antipolar orthorhombic (Pbca) Hf0.5Zr0.5O2 with Sm on 18.8% of the cation sites and compensating vacancies on 4.69% of the O sites (stress-free, one quasi-random Hf13Zr13Sm6O61 cell) was studied in r2SCAN+rVV10 (remark: the antipolar phase is strongly distorted), where its average effective coordination number of Sm equals 7.0, its mean interatomic distance from Sm to its bonded neighbors equals 2.356 Å, its average effective coordination number of Hf equals 6.5, its mean interatomic distance from Hf to its bonded neighbors equals 2.130 Å, its average effective coordination number of Zr equals 6.5 and its mean interatomic distance from Zr to its bonded neighbors equals 2.142 Å. samarium-doped ZrO2, antipolar orthorhombic phase (Pbca), 6.25% of cation sites doped, 1.56% of oxygen sites vacant as compensation (0 GPa, Zr30Sm2O63 quasirandom supercell, single configuration) was studied in r2SCAN+rVV10, where its average effective coordination number of Sm equals 6.5, its mean interatomic distance from Sm to its bonded neighbors equals 2.319 Å, its average effective coordination number of Zr equals 6.7, its mean interatomic distance from Zr to its bonded neighbors equals 2.148 Å, its average effective coordination number of O equals 3.4 and its mean interatomic distance from O to its bonded neighbors equals 2.151 Å. P21/c HfO2 with 12.5% of the cations replaced by Sm, charge-balanced by O vacancies at 3.12% site concentration (0 GPa, Hf28Sm4O62 quasirandom supercell, single configuration) was studied in r2SCAN+rVV10, where its average effective coordination number of Sm equals 6.7, its mean interatomic distance from Sm to its bonded neighbors equals 2.329 Å, its average effective coordination number of Hf equals 6.5, its mean interatomic distance from Hf to its bonded neighbors equals 2.122 Å, its average effective coordination number of O equals 3.3 and its mean interatomic distance from O to its bonded neighbors equals 2.136 Å. Within r2SCAN+rVV10, P21/c ZrO2 with 12.5% of the cations replaced by Sm, charge-balanced by O vacancies at 3.12% site concentration (0 GPa, Zr28Sm4O62 quasirandom supercell, single configuration) is found to have an average effective coordination number of Sm of 6.7, a mean interatomic distance from Sm to its bonded neighbors of 2.335 Å, an average effective coordination number of Zr of 6.5, a mean interatomic distance from Zr to its bonded neighbors of 2.137 Å, an average effective coordination number of O of 3.3 and a mean interatomic distance from O to its bonded neighbors of 2.152 Å.